Computed values

Compound & Symmetry & Functional & Remark & Energy of mixing from CdS and CdSe in the P42/mnm structure [meV/atom] \\
\hline
Cd4SeS3 & Amm2 & HSE06 & doubtful: it includes the strain energy of another functional's geometry & 4.930 \\